Calculated properties

compound; case; method; remark; donor ionization energy [eV]; depth of the defect's deepest level from the nearer band edge [eV]
chalcopyrite AlGaN2; sodium interstitial defect (Na_i); a hydrogen-like model (on r2SCAN's band mass); a hydrogen-like estimate; 0.05; 0.05